Task: estimate the r²SCAN+rVV10 result for the etch step (*Ge)SiH2F + HF(g) → *GeH + SiH2F2(g) (HF breaking the last Si-Ge back bond) on Ge(111) surface with each topmost Ge atom bonded to one H atom (lateral cell size: 1.25 nm²).
Answer: zero-point correction to the activation barrier (from the adsorbed state) -0.11 eV, zero-point correction to the transition-state energy (relative to the separated reactants) -0.05 eV, zero-point correction to the adsorption energy before reaction 0.06 eV and zero-point correction to the reaction energy (from the separated reactants to the separated products) 0.02 eV